Calculated properties

HSE run on O vacancy with extra H near the Si(001)/SiO₂ interface, model 3, 0.3 Å into the Si from interface 1 (remark: one site in one model; this method missed its lab check) finished: isotropic hyperfine coupling constant A_iso of the 29Si nucleus with the most spin density, charge state 0 = -361.3 MHz